Computed values

Within r2SCAN, Ag substituting for Ge (site 2 of 2) in Pd2Ge (space group P31m) (1 in 9) (remark: doubtful) is found to have a substitution energy of 1.6 eV.

Within r2SCAN, a substitutional iridium impurity at the silicon site (Ir_Si) in alpha-quartz SiO2 (1 in 9) is found to have a substitution energy of 10.2 eV.